Computed values

Experiment gives InN (F-43m) a band gap of 0.61 eV (zincblende, direct). cubic InN was studied in hybrid DFT (HSE06), where its theoretical band gap equals 0.53 eV.

Within PET-OMat-S (machine-learned potential), Y3AlN in Pm-3m is found to have a lowest zone-center optical phonon frequency (negative if imaginary) of 138.1 cm⁻¹.

Within DFT (r2SCAN), RuCrAs2 in Pmc21 (remark: doubtful) is found to have an E_form of -0.33 eV/atom.

Y4Hf3Zr3O18 in Cm (pressure: 2.5 GPa) was studied in BEEF-vdW (remark: doubtful), where its electron effective mass equals 1.03 m₀.

Within vdW-DF-cx, Co3Pt2Cu in C2/m (remark: doubtful: it includes the strain energy of another functional's geometry) is found to have an E_form of -0.02 eV/atom.

Ga2Al2Te5Se in P1 was studied in hybrid DFT (HSE06), where its theoretical band gap equals 1.48 eV.

Sr2Cu2CoO2Se2 in I4/mmm was studied in hybrid DFT (HSE06), where its theoretical band gap equals 0.00 eV.

HfGe2Si3N8 in Cc was studied in DFT (r2SCAN), where its theoretical band gap equals 3.54 eV.

RuCu3Al4 in Cmmm was studied in MACE-MPA-0 (machine-learned potential), where its bulk modulus K equals 149 GPa.

Within DFT (r2SCAN), CaInSb in P63/mmc (pressure: 2 GPa) is found to have an average DOS within approximately ±0.2 eV of the Fermi level of 0.459 states/eV per atom.

Within SevenNet-l3i5 (machine-learned potential), FeGe2 in I4/mcm is found to have an E_form of -0.09 eV/atom.

CuCd2GaS4 in I-42m (uniaxially strained by -1.5% along [001]) was studied in hybrid DFT (HSE06), where its electron effective mass equals 0.18 m₀.

Within DFT (PBEsol), Mg2Cd2ZnSe5 in Cm is found to have a theoretical lowest direct bandgap of 1.304 eV.

Within DFT (r2SCAN), ScMn2Al5 in I4/mmm (-0.8% biaxial strain in the (001) plane) is found to have a strain along the (001) plane normal of 0.335 %.

Within hybrid DFT (HSE06), Fe3Si in Fm-3m (-4.5% axial strain along [111] at fixed cross-section) (remark: doubtful) is found to have a strain energy E_s of -30.20 meV per atom and a longitudinal stress in uniaxial tension (+) or compression (−) of -11.48 GPa.

CuV2O6 in P-1 (-2.4% biaxial strain in (001), no Poisson relaxation) was studied in PBEsol+U, where its net magnetic moment μ equals 0.11 μB/atom.

Within LDA+U, YBiO4 in I41/amd is found to have an atomic volume of 15.2 A^3/atom.

Within DFT (r2SCAN), MnAu3Mg in P21/m (same cell size and shape as MnAu3Al) is found to have a net magnetic moment μ of 0.85 μB/atom.

Within RS-DDH, C34H16 in P21/c ((001) biaxial strain, ε = -1.5%) (remark: doubtful: the step to a band edge, which was taken from another method's bands, may not hold here) is found to have a theoretical band gap of 2.70 eV.

Within DFT (PBEsol), Zr2PtNiSi2 in R3m is found to have an E_form of -0.95 eV/atom.

Within DFT (LDA), Mo2S2SeTe in P3m1 ((0001) biaxial strain, ε = -1%) is found to have an electron effective mass of 0.56 m₀.

Within PBEsol+SOC, Li4MnVAs3O12 in P1 is found to have a maximum atom-resolved spin moment of 4.438 Bohr magnetons and a maximum magnitude of the site-projected orbital moment of 0.118 Bohr magnetons.

MgV4Co5 in P4/mmm was studied in DFT (r2SCAN), where its atomic volume equals 12.4 A^3/atom.

Experiment gives ZnGeP2 (chalcopyrite, I-42d) a density of 4.17 g/cm³. Within hybrid DFT (HSE06), ZnGeP2 in Aem2 is found to have a D_calc of 4.119 g/cm^3, an avg. NN distance r_NN of 2.314 Å, a lattice parameter along the a axis of 7.731 Å, a length of lattice vector b of 7.721 Å and a lattice parameter c of 10.80 Å.

Within MACE-MPA-0 (machine-learned potential), PbBPO5 in P3221 is found to have a C44 of 37.67 GPa, a Poisson's ratio (Voigt–Reuss–Hill average) of 0.296, an isotropic aggregate V_P of 5.060 km s⁻¹, a polycrystalline transverse sound velocity of 2.721 km s⁻¹ and a θ_D from the mean sound velocity of 391.0 K.

Ag2ZnSiSSe3 in Cm (same cell size and shape as Ag2CdSiSSe3) was studied in DFT (PBEsol), where its avg. NN distance r_NN equals 2.356 Å and its average distance from the Zn site to its 4 nearest neighbors equals 2.531 Å.

Within DFT (r2SCAN), NiCuAl in Imma (pressure: 4.5 GPa) is found to have an average DOS within approximately ±0.2 eV of the Fermi level of 0.472 states/eV per atom.

Within DFT (r2SCAN), Ag3Cu2NiIn2 in R3m (pressure: 10 GPa) is found to have an average DOS within approximately ±0.2 eV of the Fermi level of 0.271 states/eV per atom.

Within DFT (PBEsol), Pt6AgAuZn4 in I4/mmm is found to have a lowest zone-center optical phonon frequency (negative if imaginary) of 58.37 cm⁻¹.

Within DFT (r2SCAN), A15 Nb3Si in Pm-3n ((111) biaxial strain, ε = -1.2%) is found to have a R(589 nm) of 57.14 %, a n at 589 nm of 3.760, an extinction coefficient at 589 nm of 3.526, a n at 193 nm of 1.893 and an extinction coefficient at 193 nm of 2.394.

K2NiPbO4 in P2/m (spins ferromagnetic) was studied in DFT (PBEsol), where its maximum atom-resolved spin moment equals 1.547 Bohr magnetons.

Ba2CoCuN in P4/mmm was studied in DFT (PBEsol), where its E_form equals -0.28 eV/atom.